DFT results

compound  symmetry  system  method  remark  result
phosphorus–calcium neutral-atom pair in isolation  -  lowest-energy electronic solution found, classical scattering integral over the repulsive part of the pair potential, energy as E_CM  scalar-relativistic LDA  not checked against measurements  cross section for momentum transfer at an energy of 100 eV 3.30 Å²; cross section for momentum transfer at an energy of 300 eV 1.90 Å²; cross section for momentum transfer at an energy of 1000 eV 0.824 Å²; cross section for momentum transfer at an energy of 3000 eV 0.359 Å²
nitrogen–tellurium neutral-atom pair in isolation  -  lowest-energy state found, separate α and β spatial orbitals  scalar-relativistic r2SCAN  -  total spin squared ⟨S²⟩ at an interatomic distance of 0.45 Å 3.76; total spin squared ⟨S²⟩ at an interatomic distance of 0.5 Å 3.76; total spin squared ⟨S²⟩ at an interatomic distance of 0.6 Å 3.76; total spin squared ⟨S²⟩ at an interatomic distance of 0.7 Å 0.76; total spin squared ⟨S²⟩ at an interatomic distance of 0.8 Å 0.76; total spin squared ⟨S²⟩ at an interatomic distance of 0.9 Å 3.76
the gas-phase ion-pair formation e⁻ + Ti(O)H2 → TiH2⁺ (rearranged) + O⁻ + e⁻  -  -  r2SCAN-D4//ωB97X-D3(BJ)  not checked against measurements  thermochemical onset at 0 K 12.61 eV
reaction cyclo[CH2CH2CH2CHCH2CH2CHCH]* → cod* + H* on Al-terminated θ-CuAl2(001)  -  cod: 1,5-cyclooctadiene  rev-vdW-DF2  not checked against measurements  Δ_rE for separately adsorbed species 0.54 eV
the reaction Ti(HN(CH3)2)N* → TiN* + HN(CH3)2* on N/Ti-terminated TiN(100)  -  -  r2SCAN+rVV10//rev-vdW-DF2  this method puts whole depositions too far uphill  Δ_rE for separately adsorbed species 0.35 eV
non-crystalline In–Ga–Zn oxide with [In]:[Ga]:[Zn] = 5:1:3  -  O atom (bonded to 1 In, 1 Ga and 2 Zn; 3.62 Å from the defect) at an O vacancy holding two H (charge 0; as two H on metals; the missing O was bonded to 3 In and 1 Zn; nearest metals In at 2.0 Å, In at 2.5 Å, Zn at 2.5 Å, In at 2.7 Å and In at 2.8 Å)  LAK on r2SCAN geometries  such values missed their lab check; a learned potential made the glass; includes a lasting rearrangement of the glass  ¹⁷O C_Q 2.22 MHz
bare Si(100) in the p(2×2) buckled-dimer reconstruction  -  surface Si atom (bonded to 3 Si, and to Cl of the adsorbate; 0.4 Å below the adsorbate-free surface's top heavy atom; one of 2 alike) beside reacted TaCl5 (split into Cl4Ta (on Si) and Cl (on Si)), 0.85 nm⁻² coverage  PBEsol ΔSCF on r2SCAN+rVV10 geometries  its lab check passed, but had no case like this; other products may be lower  Si 2p3/2 BE (vs. E_vac of the adsorbate-free surface, one-point calibration to experiment) 105.11 eV; Si 2p3/2 chemical shift referenced to the substrate's own Si 2p3/2 line 0.77 eV
reaction 2 Ir(C2H4)2Cp(g) + 9 AlH3(N(CH3)3)(g) → Ir2Al9(s) + 2 CpH(g) + 9 N(CH3)3(g) + 4 C2H4(g) + 25/2 H2(g)  -  -  rev-vdW-DF2  this method missed its lab check, putting depositions too far uphill  electronic contribution to the reaction energy -5.71 eV; reaction free energy at 200 °C with each gas at 1 bar -16.27 eV; reaction free energy at 300 °C with each gas at 1 bar -18.33 eV; reaction free energy at 400 °C with each gas at 1 bar -20.40 eV
an antiparallel bilayer of CdBr2 on InSe in AbbA CbA stacking  -  sites lettered from the bottom, anions in capitals, strained to a common lattice  HSE06 on r2SCAN+rVV10 geometries  not checked against measurements  VB maximum position w.r.t. the vacuum above the slab (at 0.26 of the Γ→K segment) -6.403 eV; VBM weight on layer 1 from the bottom 96 %; VBM weight on layer 2 from the bottom 4 %; E_CBM(Γ) − E_vac (top side) -4.037 eV; share of the CBM partial charge density in layer 1 from the bottom 82 %; share of the CBM partial charge density in layer 2 from the bottom 18 %
α-quartz SiO2  P3221  P on Si's site next to interstitial H, charge -1, spin 1/2, about C1 symmetry, nucleus: Si with 4 O at 1.59 to 1.63 Å, 2.96 Å from the atom with the most spin  PBEsol on HSE06 geometries  this charge is never the stable one  local spin population from Voronoi analysis 0.004 electrons
zinc-blende AlP  F-43m  interstitial Ti  r2SCAN with HSE06 band edges  a lower state may be missing; a further charge may be stable  lowest thermodynamically stable charge state 0.00 e
α-PdBi2  No. 12  r2SCAN-relaxed structure, b < c < a  HSE06 + Boltzmann transport with a constant mean free path  the same calculation in r2SCAN missed its lab check  direction-averaged ordinary low-field Hall coefficient R_H at 295 K (negative for electrons) 1.97 ×10⁻¹⁰ m³/C
amorphous InGaZnO4 (cooled at 270 K/ps)  -  Zn atom (bonded to 5 O; to 4 O without the defect; 2.58 Å from the defect) at interstitial H (charge -1; as a hydroxyl; nearest metals Ga at 2.6 Å, Zn at 2.6 Å, Ga at 2.7 Å, Zn at 2.7 Å and In at 3.0 Å)  r²SCAN  such values missed their lab check; a learned potential made the glass; it may ionize in a larger cell; metals trap two of the electrons, and in HSE06 such forms are almost never as stable as charge +1; includes a lasting rearrangement of the glass  ⁶⁷Zn C_Q -21.1 MHz; quadrupolar asymmetry parameter η_Q 0.86
the aqueous cleavage of the Si-O bond of Si(OSiH3)2F-OSiH3 (a cluster model of SiO2) by H2SO4  -  3 further explicit waters, etchant at 1 mol/L, its parts already together, associative path  r2SCAN-D4/SMD//B3LYP-D4  this method missed its lab check  ΔG_RC relative to isolated reactants (T = 25 °C) 35.1 kJ/mol; G(TS1) − G(separated reactants) for Si–O formation at 25 °C 64.6 kJ/mol; relative Gibbs energy of intermediate 1 (adduct, 25 °C, separated reactants = 0) 58.8 kJ/mol; G_rel of intermediate 2 (adduct, 25 °C, reference: reactants at infinite separation) 73.6 kJ/mol; relative free energy of the product complex (PC) at 25 °C, with the sum of the isolated reactants set to zero 43.6 kJ/mol
gaseous MoCl3(OEt)  -  name: trichloro(ethoxo)molybdenum  ωB97M-V without VV10//ωB97X-D3(BJ)  not checked against measurements  average static electronic dipole polarizability 17.2 Å³
thermal ALD of PtSi on Si-terminated PtSi(011) (axes b < a < c) from Pt(MeCp)(CH3)3, then SiH2Cl2  -  doses: 10 Pa for 2 s then 100 Pa for 10 s, with 5 s purges  a mean-field microkinetic model on RPBE//rev-vdW-DF2 (worse than guessing on published processes)  this model missed its lab check; growth from the precursor alone may be false; the model has no sink for the precursor's carbon, so any that stays limits growth; some by-products' volatility is assumed; saturation is unsure, as dense layers rebuild the surface; no growth of PtSi; that may be false, as this functional puts deposition too far uphill  net growth per cycle of platinum at a deposition temperature of 400 °C 0.00 atoms/nm²; net growth per cycle of silicon at a deposition temperature of 400 °C 0.00 atoms/nm²
aqueous SiF3-CH2SiH3 + HF2⁻ reaction (Si-C bond broken, SiC or SiCO cluster model)  -  3 added explicit waters, c(etchant) = 1 mol/L, along the associative path  ωB97M-V/SMD//B3LYP-D4  this method missed its lab check  electronic energy ΔE of the prereaction complex referenced to the free reactants -26.3 kJ/mol; electronic energy ΔE of the first TS (formation of the silicon-fluorine bond) with the isolated reactants as zero -28.4 kJ/mol; E_el(INT1, adduct) − E_el(separated reactants) -67.3 kJ/mol; electronic energy of the second transition state relative to the separated reactants (Si-F forms and H transfer) -43.7 kJ/mol; electronic energy of the adduct intermediate IM2 with respect to the separated reactants -61.2 kJ/mol; electronic energy of the third transition state relative to the separated reactants (Si-C breaks and 3 H transfers) 39.5 kJ/mol
interstitial O in amorphous In-Ga-Zn oxide (In:Ga:Zn = 3:1:1)  -  at a site where it rests at charge 0 as a peroxide ion, with O bonded to In at 2.16 Å, In at 2.19 Å, and O bonded to In at 2.16 Å, In at 2.19 Å, Zn at 2.48 Å  HISS  a learned potential made the glass; not checked against measurements, and a related check on crystals missed; a single hole may be bound too weakly; one site in one model  (-/0) defect level below the bottom of the conduction band 0.93 eV; (2-/-) defect level below the bottom of the conduction band 0.98 eV; acceptor ionization energy (-/0) 2.08 eV; (2-/-) defect level above the top of the valence band 2.03 eV
clean β-Ga2O3(010) surface  -  Hf atom (in Cl3Hf; bonded to 3 Cl, and to 2 O of the surface) of the adsorbed product of the step HfCl4 → HfCl3* + Cl*, 0.73 nm⁻² coverage  PBEsol ΔSCF on r2SCAN+rVV10 geometries  not checked against measurements; the surface is metastable, as it has a lower form; the product may have lower forms; less sure for a transition metal in a compound  Hf 4f7/2 core-level shift with respect to Hf bound to 4 Cl atoms in gaseous HfCl4 -1.31 eV
a Si dangling bond (backed by two O and one Ge) with added H near the interface of SiO2 on Ge(001)  -  1.1 Å into the amorphous SiO2 from interface 2  HSE  one site in one model  M_tot (spin) for charge state 0 0.00 μ_B
monoclinic ZrO2  P21/c  C on O's site next to interstitial H, charge 0, spin 1/2, on the O site with 3 Zr at a mean 2.09 Å, about C1 symmetry, nucleus: Zr with 6 O at 2.10 to 2.24 Å, 1 C at 2.21 Å and 1 H at 2.25 Å, 2.21 Å from the atom with the most spin  r2SCAN on HSE06 geometries  this charge is never the stable one; the isotropic part is numerically unsure by about 3 MHz; the isotropic part lacks core polarization; in a test radical the isotropic part was over 25% off the all-electron value  ⁹¹Zr Fermi contact term A_iso -17.7 MHz
non-crystalline In–Ga–Zn oxide with [In]:[Ga]:[Zn] = 4:1:1  -  O atom (neighbours Ga at 1.88 Å (which has 5 O), Ga at 1.94 Å (5 O), Zn at 2.13 Å (6 O), In at 2.49 Å (6 O)), quenched structure 2, no defects, broadening of 1 eV, energy axis shifted so the ZnO peak matches experiment  r2SCAN with half a core hole  not checked against measurements; a learned potential made the glass  O K-edge XANES peak height (absolute cross section, peak 1 of 3) 1.51 Mb; X-ray absorption cross-section σ at the 2nd of 3 O K-edge peaks 0.79 Mb; O K-edge XANES peak cross-section (peak 3 of 3) 0.47 Mb
CH2C(C)OH on the (211) surface of rhodium  -  -  optB88-vdW//rev-vdW-DF2  the same calculation in rev-vdW-DF2 missed its lab check  E_f [CH4(g)/H2O(g)/H2(g) reference] 2.63 eV
A-type La2O3  -  O vacancy (VO), charge -2, spin 1, on the O site with 4 La at a mean 2.39 Å, about C3v symmetry, nucleus: O with 6 La at 2.64 to 2.84 Å, 5.19 Å from the atom with the most spin, mean of 3 alike  HSE  -  ¹⁷O A-tensor eigenvalue of smallest magnitude 1.71 MHz; intermediate-magnitude principal value of the ¹⁷O hyperfine tensor 2.22 MHz; oxygen-17 hyperfine interaction tensor eigenvalue farthest from zero 2.89 MHz; core-polarization contribution to the ¹⁷O isotropic hyperfine coupling constant -0.44 MHz
Si nitride Si-N bond cleavage by OH⁻ (Si(NH2)(OH)2-NH2 cluster, aqueous phase)  -  3 added explicit waters, c(etchant) = 1 mol/L, along the associative path  r2SCAN-D4/SMD//B3LYP-D4  this method missed its lab check; ωB97M-V's Si-N barriers are far below those from measured etch rates  effective activation Gibbs energy at 25 °C (maximum rise above the lowest preceding minimum, reactants included) 48.5 kJ/mol; log10 of the Eyring rate constant per bond (s⁻¹) at 25 °C and 1 M etchant 4.3
bixbyite In2O3  -  N atom occupying an O lattice site complexed with a F atom occupying an O lattice site (NO–FO), charge +1, spin 1/2, about C1 symmetry, nucleus: In with 5 O at 2.13 to 2.26 Å and 1 N at 2.20 Å, 2.2 Å from the atom with the most spin  HSE  the isotropic part lacks core polarization  ¹¹⁵In HFC tensor principal value closest to zero -148 MHz; intermediate-magnitude principal value of the ¹¹⁵In hyperfine tensor -150 MHz; largest-magnitude principal value of the ¹¹⁵In hyperfine tensor -159 MHz
a-InZnO (In:Zn = 1:1)  -  Zn atom (bonded to 4 O and 1 H; to 4 O without the defect; 2.17 Å from the defect) at an O vacancy holding one H (charge +1; as H on metal; the missing O was bonded to 1 In and 3 Zn; nearest metals Zn at 1.9 Å, Zn at 2.0 Å, Zn at 2.2 Å, In at 2.4 Å and Zn at 3.0 Å)  r²SCAN  such values missed their lab check; a learned potential made the glass  ⁶⁷Zn C_Q -13.5 MHz; quadrupolar asymmetry parameter η_Q 0.85
wurtzite GaN  P63mc  Ga on N's site, charge -1, spin 1/2, about Cs symmetry, nucleus: Ga with 4 Ga at 2.20 to 2.26 Å, part of the defect and with the most spin  DD-PBE0 on HSE06 geometries  -  C_Q(⁶⁹Ga) 77.1 MHz; local spin population from Voronoi analysis 0.332 electrons
single Cs adatom on freestanding single-layer h-BN with an N-centred tetravacancy (central N and its three neighbours removed)  -  relaxed adsorption geometry  r2SCAN+rVV10  -  q_Bader(Cs) 0.89 e; Hirshfeld moment on Cs 0.01 μ_B; M_tot 1 μ_B; minimum Cs–N distance 3.12 angstrom; minimum Cs–B distance 3.32 angstrom
a free-standing (110) film of 4 cation layers cut from tetragonal (P42/nmc) HfO2  -  indexed on a 3.6 × 3.6 × 5.2 Å cell, with 2 H2O taken up on each face per 26 Å² cell  HSE06 on r2SCAN+rVV10 geometries  the same calculation in r2SCAN+rVV10 missed its lab check  γ_surf (mean of both faces, relative to the crystal and free H2O at 0 K) -0.14 J m-2
gaseous RhOF2  -  name: difluorooxorhodium  ωB97X-D3(BJ)  -  Rh–O distance 1.613 angstrom; centre-to-ligand Rh–F distance 1.843 angstrom; bond angle ∠(F–Rh–F) 107 deg; min ∠F-Rh-O 126 deg; largest angle subtended at Rh by F and O 127 deg
NiAl(110) with 1.1 F per nm² on its terrace  -  etch step *NiF + *F → NiF2(g) (the Ni is an adatom, and takes F from the terrace), periodic surface cell, 0.92 nm² in area  r2SCAN+rVV10  the saddle may be that of another motion  zero-point vibrational energy correction to the activation barrier -0.01 eV